Calculated properties

Formula, Symmetry, System, Method, Result
SiGe, No. 194, "under uniaxial strain of +2.4% in the [11-20] direction, other dimensions fixed", PBEsol, mean distance to the nearest neighbour 2.383 Å; shortest distance from Ge to its first shell of neighbours 2.415 Å; longest distance from Ge to its first shell of neighbours 2.488 Å
Ti3NbSi2Ge2, No. 47, "under uniaxial strain of +2.25% in the [010] direction, other dimensions fixed", PBEsol, mean distance to the nearest neighbour 2.597 Å; shortest distance from Si to its first shell of neighbours 2.604 Å; longest distance from Si to its first shell of neighbours 2.966 Å
SnNiCu2, No. 38, "ε_biax = +2% in the (001) plane, all other strains zero", PBEsol, mean distance to the nearest neighbour 2.582 Å; shortest distance from Cu to its first shell of neighbours 2.522 Å; longest distance from Cu to its first shell of neighbours 3.008 Å
GaIn2P3, No. 44, "under uniaxial strain of +1.6% in the [010] direction, other dimensions fixed", PBEsol, mean distance to the nearest neighbour 2.433 Å; shortest distance from In to its first shell of neighbours 2.537 Å; longest distance from In to its first shell of neighbours 2.562 Å
Ga2InAsSb2, No. 8, "under uniaxial strain of +2.4% in the [100] direction, other dimensions fixed", PBEsol, mean distance to the nearest neighbour 2.586 Å; shortest distance from Sb to its first shell of neighbours 2.632 Å; longest distance from Sb to its first shell of neighbours 2.851 Å
TiSiC2, No. 160, "under uniaxial strain of +2% in the [0001] direction, other dimensions fixed", PBE, mean distance to the nearest neighbour 1.957 Å; shortest distance from Si to its first shell of neighbours 1.937 Å; longest distance from Si to its first shell of neighbours 1.937 Å
WNbCsO6, No. 74, "ε_biax = +4.5% in the (100) plane, all other strains zero", PBEsol, mean distance to the nearest neighbour 2.118 Å; shortest distance from Cs to its first shell of neighbours 3.411 Å; longest distance from Cs to its first shell of neighbours 3.918 Å
Al5In2P2As5, No. 160, keeping the Ga2Al5P2As5 lattice, PBE, mean distance to the nearest neighbour 2.417 Å; mean distance from the In site to its 4 nearest neighbours 2.557 Å
Te2GeO6, P21/c, "+3% uniaxial strain along [001], other dimensions held", PBEsol, mean distance to the nearest neighbour 1.902 Å; shortest distance from Ge to its first shell of neighbours 1.897 Å; longest distance from Ge to its first shell of neighbours 1.914 Å
rubidium cadmium trifluoride (RbCdF3), No. 221, keeping the RbZnF3 lattice, PBEsol, mean distance to the nearest neighbour 2.222 Å; mean distance from the Cd site to its 6 nearest neighbours 2.052 Å
Cu8NiPt3, No. 47, "under uniaxial strain of +1.5% in the [100] direction, other dimensions fixed", PBEsol, mean distance to the nearest neighbour 2.589 Å; shortest distance from Cu to its first shell of neighbours 2.575 Å; longest distance from Cu to its first shell of neighbours 2.622 Å
Al2TaTi5C4, No. 156, "ε_biax = +2.4% in the (0001) plane, all other strains zero", r2SCAN, mean distance to the nearest neighbour 2.270 Å; shortest distance from Al to its first shell of neighbours 2.912 Å; longest distance from Al to its first shell of neighbours 3.156 Å
SnSiGeO6, No. 1, "ε_biax = +2.4% in the (010) plane, all other strains zero", PBEsol, mean distance to the nearest neighbour 1.708 Å; shortest distance from Sn to its first shell of neighbours 1.945 Å; longest distance from Sn to its first shell of neighbours 1.952 Å
Ge2Bi2Te5, No. 8, "under uniaxial strain of -3% in the [010] direction, other dimensions fixed", PBEsol, mean distance to the nearest neighbour 2.857 Å; shortest distance from Te to its first shell of neighbours 2.742 Å; longest distance from Te to its first shell of neighbours 3.292 Å
ZnMgO2, No. 115, "+5.4% shear, axes [110] and [001]", PBEsol, mean distance to the nearest neighbour 1.966 Å; shortest distance from Mg to its first shell of neighbours 1.961 Å; longest distance from Mg to its first shell of neighbours 1.990 Å
NiCo3Si8, No. 65, "ε_biax = -4.5% in the (001) plane, all other strains zero", PBEsol, mean distance to the nearest neighbour 2.212 Å; shortest distance from Co to its first shell of neighbours 2.207 Å; longest distance from Co to its first shell of neighbours 2.250 Å
Pt2GeSi, No. 11, keeping the Ni2GeSi lattice, PBE, mean distance to the nearest neighbour 2.364 Å; mean distance from the Pt site to its 10 nearest neighbours 2.546 Å
NiPtGeSi, No. 26, "under uniaxial strain of +3% in the [001] direction, other dimensions fixed", PBEsol, mean distance to the nearest neighbour 2.355 Å; shortest distance from Pt to its first shell of neighbours 2.369 Å; longest distance from Pt to its first shell of neighbours 2.934 Å
Pb2OSe, P-4m2, on the lattice of Pb2OS, rev-vdW-DF2, mean distance to the nearest neighbour 2.716 Å; mean distance from the Se site to its 4 nearest neighbours 2.716 Å
Hf5C2N3, No. 12, "ε_biax = -4.5% in the (001) plane, all other strains zero", PBE, mean distance to the nearest neighbour 2.194 Å; shortest distance from C to its first shell of neighbours 2.189 Å; longest distance from C to its first shell of neighbours 2.268 Å
AlInPSb, No. 160, "ε_biax = +2% in the (0001) plane, all other strains zero", r2SCAN, mean distance to the nearest neighbour 2.517 Å; shortest distance from P to its first shell of neighbours 2.372 Å; longest distance from P to its first shell of neighbours 2.644 Å
NiPdFe2B2, No. 42, keeping the Fe2CoNiB2 lattice, PBE, mean distance to the nearest neighbour 2.125 Å; mean distance from the Pd site to its 15 nearest neighbours 2.488 Å
Ni6PtMn, No. 123, "under uniaxial strain of +2% in the [110] direction, other dimensions fixed", PBEsol, mean distance to the nearest neighbour 2.497 Å; shortest distance from Ni to its first shell of neighbours 2.492 Å; longest distance from Ni to its first shell of neighbours 2.563 Å
CdLi, No. 227, keeping the LiAl lattice, PBE, mean distance to the nearest neighbour 2.757 Å; mean distance from the Cd site to its 8 nearest neighbours 2.757 Å
NbW2TiS8, No. 156, "ε_biax = +2% in the (0001) plane, all other strains zero", PBE+D3(BJ), mean distance to the nearest neighbour 2.439 Å; shortest distance from S to its first shell of neighbours 2.417 Å; longest distance from S to its first shell of neighbours 2.467 Å
tetragonal BTO, -, "under uniaxial strain of +2% in the [100] direction, other dimensions fixed", r2SCAN, mean distance to the nearest neighbour 2.091 Å; longest distance from O to its first shell of neighbours 2.032 Å
wurtzite AlSb, P63mc, "-4.5% biaxial strain in the (0001) plane, other dimensions held", PBEsol, mean distance to the nearest neighbour 2.584 Å; shortest distance from Sb to its first shell of neighbours 2.584 Å; longest distance from Sb to its first shell of neighbours 2.617 Å
PdHfSi, No. 62, "+2.25% shear, axes [001] and [010]", PBE, mean distance to the nearest neighbour 2.560 Å; shortest distance from Hf to its first shell of neighbours 2.731 Å; longest distance from Hf to its first shell of neighbours 3.468 Å
NbTaNa2O6, No. 123, "under uniaxial strain of +3.6% in the [110] direction, other dimensions fixed", LDA, mean distance to the nearest neighbour 2.133 Å; shortest distance from O to its first shell of neighbours 1.956 Å; longest distance from O to its first shell of neighbours 1.993 Å
TaW, Cmmm, "-2.25% uniaxial strain along [001], other dimensions held", PBE, mean distance to the nearest neighbour 2.753 Å; shortest distance from Ta to its first shell of neighbours 2.753 Å; longest distance from Ta to its first shell of neighbours 2.819 Å
zirconium ditelluride (ZrTe2), No. 164, keeping the IrTe2 lattice, PBE+D3(BJ), mean distance to the nearest neighbour 2.763 Å; mean distance from the Zr site to its 6 nearest neighbours 2.763 Å
BaSrTi2O6, Amm2, on the lattice of BaSrZr2O6, PBEsol, mean distance to the nearest neighbour 2.041 Å; mean distance from the Ti site to its 6 nearest neighbours 2.092 Å